We ran r²SCAN on the (110) surface of Co2PtNi2Al5 [P4/mmm] (4.0 Å film) and found that its surface formation energy is 2.05 J/m².
When ordered WVS3.5Se0.5 [Cm] is calculated with r2SCAN+D3(BJ), the a is 25.20 Å, the b is 3.187 Å and the unit-cell edge length c is 5.516 Å.
We ran PBEsol on a neutral vacant silicon site (VSi) (site 6 of 10) in Sn3GeSi10 [Cm] (periodic cell with 42 atoms) and found that its density of states within about 0.4 eV of the Fermi energy is 0.198 states/eV per atom.
We ran PBEsol on the (110) surface of Co4PtAl5 [P4/mmm] (film thickness 7.9 Å) and found that its magnetic moment per atom is 0.13 μB/atom.
When the (11-20) surface of PtNi3Al6 [P3m1] (film thickness 8.1 Å) is calculated with SG4, the density of states within about 0.2 eV of the Fermi energy is 0.408 states/eV per atom.
When W substituting for Nb in NbMo7 [P4/mmm] (1 in 4) is calculated with r²SCAN, the ΔE_sub is 0.41 eV.
We ran LDA on Mg3Hf2 [R-3m] (remark: doubtful: it includes the strain energy of another functional's geometry) and found that its formation enthalpy is 0.06 eV per atom.
We ran PBEsol on KNi2TeSe [Cmcm] and found that its density of states within about 0.4 eV of the Fermi energy is 0.872 states/eV per atom and its largest normal-mode wavenumber at the simulation cell's Brillouin-zone center is 244.9 cm-1.